When Cd3 S1 Se1 Te1 [P3m1] is calculated with PBE (remark: doubtful), the lattice constant c is 10.85 Å.